Computed values

Task: estimate the DFT (r2SCAN) result for Si: silicon with 3 B added and 4 Si removed, in charge state −1, structure d7fa20.
Answer: energy referenced to the starting point -1.23 eV